Calculated properties

- MgB2C2 [Ibam], (001) surface: r2SCAN (remark: may be polar) surface formation energy 1.74 J/m²
- Be<sub>8</sub>Cd<sub>8</sub>Sn<sub>16</sub>BiP<sub>31</sub> [P1], (101) facet: r2SCAN surface formation energy 0.79 J/m²
- Nb<sub>3</sub>Se<sub>4</sub> [P6<sub>3</sub>/m], (10-10) facet: r2SCAN surface formation energy 0.63 J/m²
- VS<sub>2</sub>I<sub>2</sub> [P-1], (1-11) facet: r²SCAN+D4 surface formation energy 0.17 J/m²
- Ca<sub>2</sub>InN [Cmcm], (150) facet: LDA surface formation energy 0.74 J/m²
- Mg2Be17 [R-3m], (0001) surface: r²SCAN+rVV10 surface formation energy 1.97 J/m²
- Ta4GaB [P4/mcc], (001) surface: r2SCAN surface formation energy 2.88 J/m²
- YAlO3 [Pnma], (001) surface: r2SCAN surface formation energy 1.81 J/m²
- KRh<sub>4</sub>As<sub>12</sub> [Im-3], (310) facet: r²SCAN+rVV10 surface formation energy 1.20 J/m²
- Ca<sub>2</sub>Pt<sub>2</sub>Ga [C2/c], (110) facet: r2SCAN surface formation energy 1.05 J/m²
- Dy<sub>3</sub>Sc<sub>2</sub>S<sub>7</sub> [C2/m], (101) facet: r2SCAN surface formation energy 0.69 J/m²
- CrB-type VB [Cmcm], (131) surface: r²SCAN+rVV10 surface formation energy 4.25 J/m²
- Dy2SbSe [Pmmn], (102) surface: r²SCAN+rVV10 surface formation energy 0.72 J/m²
- Li<sub>2</sub>TeCl<sub>6</sub> [P-31m], (11-23) facet: r²SCAN+D4 surface formation energy 0.17 J/m²
- MgZn2-type YTc<sub>2</sub>, (10-10) facet: r²SCAN+rVV10 surface formation energy 2.02 J/m²
- PbSn<sub>3</sub> [P-4m2], (101) facet: r2SCAN surface formation energy 0.54 J/m²
- Y<sub>2</sub>ReC<sub>2</sub> [Pnma], (101) facet: r2SCAN surface formation energy 1.69 J/m²
- CaGa<sub>2</sub>S<sub>4</sub> (calcium thiogallate) [P2<sub>1</sub>/c], (110) facet: r2SCAN (remark: perhaps lowered by a distortion) surface formation energy 0.54 J/m²
- PrPt<sub>2</sub>Si [Pnma], (211) facet: r2SCAN surface formation energy 1.13 J/m²
- HfZrN [Pmn2<sub>1</sub>], (102) facet: r2SCAN surface formation energy 2.44 J/m²
- KWN<sub>2</sub> [I-42d], (112) facet: r²SCAN+rVV10 (remark: perhaps lowered by a distortion) surface formation energy 0.66 J/m²
- ZrRhCu<sub>2</sub> [I4/mmm], (213) facet: r²SCAN+rVV10 surface formation energy 2.34 J/m²
- Pr2MgIr2 [Immm], (001) surface: r2SCAN surface formation energy 1.12 J/m²
- Sr<sub>8</sub>Mn<sub>2</sub>FeN<sub>8</sub> [C2/m], (201) facet: r2SCAN surface formation energy 0.71 J/m²
- La<sub>3</sub>Sn [Pm-3m], (211) facet: r2SCAN surface formation energy 0.87 J/m²
- TiAsH [P-6m2], (10-10) facet: r²SCAN+rVV10 surface formation energy 1.96 J/m²
- Na<sub>2</sub>GdCl<sub>5</sub> [Pnma], (100) facet: r2SCAN surface formation energy 0.19 J/m²
- Zr3Ge [P42/n], (310) surface: r2SCAN surface formation energy 1.86 J/m²
- C15 CsBi<sub>2</sub>, (211) facet: r²SCAN+rVV10 surface formation energy 0.38 J/m²
- Mg<sub>3</sub>In<sub>2</sub>Ge<sub>3</sub> [Pnma], (102) facet: PBEsol surface formation energy 0.62 J/m²
- CaYPt<sub>4</sub>Si<sub>4</sub> [P4mm], (201) facet: r2SCAN surface formation energy 1.34 J/m²
- beta-TiCu<sub>3</sub>, (102) facet: r2SCAN surface formation energy 2.09 J/m²